Computed values

PBEsol ΔSCF on r2SCAN+rVV10 geometries run on β-Si3N4(0001) slab terminated by 6.0 NH2 and 6.0 NH per square nanometer of surface, N atom (in BClH2N; bonded to 2 H and B; donating an H bond to N) of the adsorbed product of the step N-BCl2* + NH3 → N-BCl(NH2)* + HCl (earlier: BCl3 binds at N-H and loses Cl as HCl), surface concentration Γ = 0.67 nm⁻² (remark: its lab check passed, but had no case like this; the product may have lower forms) finished: N 1s XPS peak position on a binding-energy scale zeroed at the adsorbate-free surface's vacuum level and calibrated with one measured line = 402.50 eV, ΔBE(N 1s) vs. the substrate peak = 1.95 eV
r2SCAN ΔSCF on r2SCAN+rVV10 geometries run on hydroxylated α-cristobalite SiO2(101) (single silanols, 4.9 OH/nm²), N atom (in C6H19HfN4; bonded to 2 C and Hf; one of 2 alike) of the adsorbed product of the step O-Hf(NEtMe)3* + N2H4 → O-Hf(NEtMe)2(NHNH2)* + HNEtMe (earlier: Hf(NEtMe)4 binds at O-H and loses NEtMe as HNEtMe), surface concentration Γ = 0.61 nm⁻² (remark: its lab check passed, but had no case like this; the product may have lower forms) finished: N 1s XPS peak position on a binding-energy scale zeroed at the adsorbate-free surface's vacuum level and calibrated with one measured line = 403.02 eV